First-principles data

DFT (r2SCAN) predicts that O-site vacancy in a low-density amorphous InGaZnO4 model (5.53 g/cm³) (168-atom supercell, sample 5, EF at the CBM, referenced to ½O2) (remark: a learned potential made the glass; not checked against measurements) has a formation energy of the most favorable site in the 0 charge state of 2.77 eV.